Simulation summary

ωB97M-V//ωB97X-D3(BJ) run on gas-phase dissociation SnMeF2⁻ → SnMeF + F⁻ (remark: not checked against measurements) finished: dissociation energy D_0 = 3.09 eV
ωB97M-V//ωB97X-D3(BJ) run on the gas-phase dissociation BH(CO)⁺ → BH⁺ + CO (remark: not checked against measurements) finished: dissociation energy D_0 = 2.45 eV
ωB97M-V//ωB97X-D3(BJ) run on the gas-phase dissociation Mo(iPrCp)2H⁺ (rearranged) → Mo(iPrCp)2⁺ + H (remark: not checked against measurements; a ground state's spin is unsure) finished: dissociation energy D_0 = 2.44 eV
ωB97M-V//ωB97X-D3(BJ) run on gas-phase dissociation W(CO)(NH3)⁻ → W(NH3)⁻ (as loosely held pieces) + CO (remark: not checked against measurements; spin-contaminated) finished: dissociation energy D_0 = 1.75 eV